DFT results

B3LYP-D4/C-PCM predicts that aqueous-phase scission of the indium–phosphorus bond in In(OH)2(H2O)-PH2 (a molecular model for InP) by HCl (route starting with metal binding of the new group, in 1 M pre-associated etchant with 3 extra explicit solvent waters) (remark: this method missed its lab check; the metal has fewer neighbors than in many solids, so may react far more easily than its film; the metal may hold too few waters; ωB97M-V's barriers on metals are below measured ones) has a free energy rise between the two structures that determine the ωB97M-V barrier (25 °C) of 86.7 kJ/mol.

B3LYP-D4/C-PCM predicts that the splitting of the Ge-Ge bond by aqueous F⁻ in the GeH2(OH)-GeH3 cluster representing germanium (3 additional explicit H₂O, etchant at 1 mol L⁻¹, associative reaction path) (remark: this method missed its lab check; ωB97M-V's barriers for Ge and SiGe are far above those from measured etch rates) has a free energy rise between the two structures that determine the ωB97M-V barrier (25 °C) of 138.9 kJ/mol.

B3LYP-D4/C-PCM predicts that the aqueous cleavage of the Si-O bond of Si(CH3)(OH)2-OSi(OH)3 (a cluster model of a low-k organosilicate) by water (helped by H3PO4) (3 further explicit waters, etchant at 1 mol/L, direct path with no adduct) (remark: this method missed its lab check) has a free energy rise between the two structures that determine the ωB97M-V barrier (25 °C) of 83.1 kJ/mol.

B3LYP-D4/C-PCM predicts that the aqueous cleavage of the Ga-O bond of Ga(OH)F(H2O)-OGa(OH)2(H2O) (a cluster model of Ga2O3) by H3PO4 (3 further explicit waters, etchant at 1 mol/L, a path on which the metal first binds the new group) (remark: this method missed its lab check; the metal has fewer neighbors than in many solids, so may react far more easily than its film; the metal may hold too few waters; ωB97M-V's barriers on metals are below measured ones; forms with a further bridge, which can be much lower, were left out) has a free energy rise between the two structures that determine the ωB97M-V barrier (25 °C) of 48.2 kJ/mol.

B3LYP-D4/C-PCM predicts that the aqueous cleavage of the Si-N bond of Si(NH2)3-NH2 (a cluster model of silicon nitride) by HF2⁻ with NH4⁺ (3 further explicit waters, etchant at 1 mol/L, its parts already together, associative path) (remark: this method missed its lab check; ωB97M-V's Si-N barriers are far below those from measured etch rates) has a free energy rise between the two structures that determine the ωB97M-V barrier (25 °C) of 26.6 kJ/mol.

B3LYP-D4/C-PCM gives the aqueous oxidation of the Ge-Si bond of Ge(SiH3)(OH)2-SiH3 (a cluster model of SiGe) by peracetic acid (3 further explicit waters, etchant at 1 mol/L, multistep oxidation) (remark: this method missed its lab check; ωB97M-V's barriers for Ge and SiGe are far above those from measured etch rates) a free energy rise between the two structures that determine the ωB97M-V barrier (25 °C) of 67.9 kJ/mol.

B3LYP-D4/C-PCM gives aqueous-phase Si–H bond breaking induced by F⁻ in the SiH(SiH3)2–H cluster representing Si (3 additional explicit H₂O, etchant at 1 mol L⁻¹, associative reaction path) (remark: this method missed its lab check) a free energy rise between the two structures that determine the ωB97M-V barrier (25 °C) of 125.7 kJ/mol.

B3LYP-D4/C-PCM predicts that cleavage of the Si–C bond in SiF3-CH3, a molecular model of low-k organosilicate glass, by the HF2⁻ ion in water (no further explicit waters, etchant at 1 mol/L, associative path) (remark: this method missed its lab check; with so few waters the separated reactants lie too high, so the etchant seems too reactive) has a free energy rise between the two structures that determine the ωB97M-V barrier (25 °C) of 129.2 kJ/mol.

B3LYP-D4/C-PCM predicts that the splitting of the Si–O linkage of Si(OSiH3)2(NH2)-OSiH3 (a molecular model of silicon oxynitride) by a molecule of HF in aqueous media (3 additional explicit H₂O, etchant at 1 mol L⁻¹, associative reaction path) (remark: this method missed its lab check; probably overstates the barrier, as another protonated group would leave first) has a free energy rise between the two structures that determine the ωB97M-V barrier (25 °C) of 47.7 kJ/mol.

B3LYP-D4/C-PCM predicts that the aqueous oxidation of the Si-H bond of Si(OSiH3)3-H (a cluster model of silicon's native oxide) by peracetic acid (microsolvated by 3 additional H2O, c(etchant) = 1 mol/L, oxidation in multiple steps) (remark: this method missed its lab check) has a free energy rise between the two structures that determine the ωB97M-V barrier (25 °C) of 95.9 kJ/mol.

B3LYP-D4/C-PCM gives the aqueous cleavage of the Si-O bond of SiF2-O in the ring SiF2O(SiH2O)2 (a cluster model of strained SiO2) by HF (3 further explicit waters, etchant at 1 mol/L, associative path) (remark: this method missed its lab check) a free energy rise between the two structures that determine the ωB97M-V barrier (25 °C) of 41.1 kJ/mol.

B3LYP-D4/C-PCM gives the aqueous cleavage of the Si-As bond of SiH2(OH)-AsH2 (a cluster model of arsenic-doped silicon) by OH⁻ (3 additional explicit H₂O, etchant at 1 mol L⁻¹, associative reaction path) (remark: this method missed its lab check) a free energy rise between the two structures that determine the ωB97M-V barrier (25 °C) of 61.0 kJ/mol.

B3LYP-D4/C-PCM gives the aqueous cleavage of the B-N bond of B(OH)2-NHB(NH2)2 (a cluster model of boron nitride) by acid hydrolysis with H3O⁺ (3 further explicit waters, etchant at 1 mol/L, associative path) (remark: this method missed its lab check) a free energy rise between the two structures that determine the ωB97M-V barrier (25 °C) of 49.7 kJ/mol.

B3LYP-D4/C-PCM predicts that the Si-N cleavage reaction in the SiN_x wet etch by aqueous HF (model cluster Si(OH)F2-NHSiH3) (3 additional explicit H₂O, etchant at 1 mol L⁻¹, associative reaction path) (remark: this method missed its lab check; ωB97M-V's Si-N barriers are far below those from measured etch rates) has a free energy rise between the two structures that determine the ωB97M-V barrier (25 °C) of 37.1 kJ/mol.

B3LYP-D4/C-PCM predicts that Si–O bond rupture by aqueous OH⁻ attack on borosilicate glass modeled as the SiF3–OB(OH)3⁻ cluster (3 additional explicit H₂O, etchant at 1 mol L⁻¹, associative reaction path) (remark: this method missed its lab check; continuum solvation is poor at so high a charge) has a free energy rise between the two structures that determine the ωB97M-V barrier (25 °C) of 65.5 kJ/mol.

B3LYP-D4/C-PCM gives the aqueous cleavage of the B-O bond of [B(OH)2F-OSiH3]⁻ (a cluster model of borosilicate glass) by acid hydrolysis with H3O⁺ (dissociative route in 1 M etchant with 3 extra explicit solvent waters) (remark: this method missed its lab check) a free energy rise between the two structures that determine the ωB97M-V barrier (25 °C) of 33.1 kJ/mol.

B3LYP-D4/C-PCM predicts that Ge-Si bond breaking by F⁻(aq) in SiGe modeled as a GeH(OH)2-SiH3 cluster (3 additional explicit H₂O, etchant at 1 mol L⁻¹, associative reaction path) (remark: this method missed its lab check; ωB97M-V's barriers for Ge and SiGe are far above those from measured etch rates) has a free energy rise between the two structures that determine the ωB97M-V barrier (25 °C) of 153.3 kJ/mol.

B3LYP-D4/C-PCM predicts that the aqueous cleavage of the Ga-O bond of GaF2(H2O)-OGa(OH)2(H2O) (a cluster model of Ga2O3) by HF (3 further explicit waters, etchant at 1 mol/L, a path on which the metal first binds the new group) (remark: this method missed its lab check; the metal has fewer neighbors than in many solids, so may react far more easily than its film; the metal may hold too few waters; ωB97M-V's barriers on metals are below measured ones; forms with a further bridge, which can be much lower, were left out) has a free energy rise between the two structures that determine the ωB97M-V barrier (25 °C) of 25.9 kJ/mol.

B3LYP-D4/C-PCM predicts that the aqueous cleavage of the Si-O bond of SiH(OSiH3)2-OSiH3 (a cluster model of hydrogen silsesquioxane) by H3PO4 (3 further explicit waters, etchant at 1 mol/L, associative path) (remark: this method missed its lab check) has a free energy rise between the two structures that determine the ωB97M-V barrier (25 °C) of 75.3 kJ/mol.

B3LYP-D4/C-PCM predicts that Ge-Si bond breaking by F⁻(aq) in SiGe modeled as a Ge(SiH3)(OH)2-SiH3 cluster (2 additional explicit H₂O, etchant at 1 mol L⁻¹, associative reaction path) (remark: this method missed its lab check; ωB97M-V's barriers for Ge and SiGe are far above those from measured etch rates) has a free energy rise between the two structures that determine the ωB97M-V barrier (25 °C) of 116.9 kJ/mol.

B3LYP-D4/C-PCM predicts that the aqueous cleavage of the Si-Si bond of SiH2F-SiH3 (a cluster model of silicon) by water (3 further explicit waters, in pure water, associative path) (remark: this method missed its lab check; the vibrations don't confirm a saddle) has a free energy rise between the two structures that determine the ωB97M-V barrier (25 °C) of 106.2 kJ/mol.

B3LYP-D4/C-PCM predicts that H2SO4-facilitated water attack on cluster-modeled SiO2 (SiF3-OSiH3) with Si-O bond rupture in an aqueous medium (associative route in 1 M pre-associated etchant with 3 extra explicit solvent waters) (remark: this method missed its lab check) has a free energy rise between the two structures that determine the ωB97M-V barrier (25 °C) of 42.7 kJ/mol.

B3LYP-D4/C-PCM predicts that the aqueous cleavage of the Si-F bond of Si(OSiH3)3-F (a cluster model of fluorinated SiO2) by water (helped by NH4⁺) (3 further explicit waters, etchant at 1 mol/L, associative path) (remark: this method missed its lab check) has a free energy rise between the two structures that determine the ωB97M-V barrier (25 °C) of 88.6 kJ/mol.

B3LYP-D4/C-PCM gives the aqueous cleavage of the Zn-O bond of Zn(OH)(H2O)2-OIn(OH)2(H2O) (a cluster model of an oxide of In, Ga, Zn or Sn, such as IGZO or ITO) by acid hydrolysis with H3O⁺ (1 M etchant, +3 explicit H2O, hydrolytic cleavage) (remark: this method missed its lab check; the metal has fewer neighbors than in many solids, so may react far more easily than its film; the metal may hold too few waters; ωB97M-V's barriers on metals are below measured ones; forms with a further bridge, which can be much lower, were left out) a free energy rise between the two structures that determine the ωB97M-V barrier (25 °C) of 27.1 kJ/mol.

B3LYP-D4/C-PCM gives the Ta-O hydrolysis step in acidic wet etching of Ta2O5 (modeled by the TaO(OH)2-OTaO(OH)2 cluster) with aqueous H3O⁺ (1 M etchant, +3 explicit H2O, hydrolytic cleavage) (remark: this method missed its lab check; the metal has fewer neighbors than in many solids, so may react far more easily than its film; the metal may hold too few waters; ωB97M-V's barriers on metals are below measured ones; forms with a further bridge, which can be much lower, were left out) a free energy rise between the two structures that determine the ωB97M-V barrier (25 °C) of 72.3 kJ/mol.

B3LYP-D4/C-PCM predicts that aqueous-phase silicon–nitrogen bond scission by HF2⁻ in silicon oxynitride modeled as the Si(OSiH3)2(NH2)-NHSiH3 cluster (3 additional explicit H₂O, etchant at 1 mol L⁻¹, associative reaction path) (remark: this method missed its lab check; probably overstates the barrier, as another protonated group would leave first; ωB97M-V's Si-N barriers are far below those from measured etch rates) has a free energy rise between the two structures that determine the ωB97M-V barrier (25 °C) of 40.5 kJ/mol.

B3LYP-D4/C-PCM gives Si–Si bond oxidation by H2O2 in water (SiH(GeH3)(SiH3)-SiH3 cluster model of SiGe) (microsolvated by 3 additional H2O, c(etchant) = 1 mol/L, oxidation in multiple steps) (remark: this method missed its lab check) a free energy rise between the two structures that determine the ωB97M-V barrier (25 °C) of 132.9 kJ/mol.

B3LYP-D4/C-PCM gives the aqueous cleavage of the Ge-Si bond of Ge(OSiH3)3-SiH3 (a cluster model of SiGe under its native oxide) by F⁻ (3 further explicit waters, etchant at 1 mol/L, associative path) (remark: this method missed its lab check; B3LYP-D4 and ωB97M-V disagree, so the saddle may be misplaced; ωB97M-V's barriers for Ge and SiGe are far above those from measured etch rates) a free energy rise between the two structures that determine the ωB97M-V barrier (25 °C) of 192.6 kJ/mol.

B3LYP-D4/C-PCM gives In–O bond cleavage in In(OH)2(H2O)-OIn(OH)2(H2O) (a cluster model of In2O3) by H2O2 in aqueous solution with the reagent's O–O bond left intact (3 extra explicit H2O, [etchant] = 1 M, incoming ligand coordinates to the metal first) (remark: this method missed its lab check; the metal has fewer neighbors than in many solids, so may react far more easily than its film; the metal may hold too few waters; ωB97M-V's barriers on metals are below measured ones; forms with a further bridge, which can be much lower, were left out) a free energy rise between the two structures that determine the ωB97M-V barrier (25 °C) of 38.6 kJ/mol.

B3LYP-D4/C-PCM gives the aqueous cleavage of the Si-Si bond of Si(SiH3)(OH)2-SiH3 (a cluster model of silicon) by F⁻ (3 further explicit waters, etchant at 1 mol/L, associative path) (remark: this method missed its lab check) a free energy rise between the two structures that determine the ωB97M-V barrier (25 °C) of 65.7 kJ/mol.

B3LYP-D4/C-PCM predicts that the Zr-O hydrolysis step in acidic wet etching of ZrO2 (modeled by the ZrF3-OZr(OH)3 cluster) with aqueous H3O⁺ (1 M etchant, +3 explicit H2O, hydrolytic cleavage) (remark: this method missed its lab check; the metal has fewer neighbors than in many solids, so may react far more easily than its film; the metal may hold too few waters; ωB97M-V's barriers on metals are below measured ones; forms with a further bridge, which can be much lower, were left out) has a free energy rise between the two structures that determine the ωB97M-V barrier (25 °C) of 49.8 kJ/mol.

B3LYP-D4/C-PCM predicts that Si-Si bond cleavage in SiH(SiH3)2-SiH3 (a cluster model of silicon) by H3PO4 in aqueous solution (adduct-free direct pathway, 1 M etchant, 3 added explicit waters) (remark: this method missed its lab check) has a free energy rise between the two structures that determine the ωB97M-V barrier (25 °C) of 159.9 kJ/mol.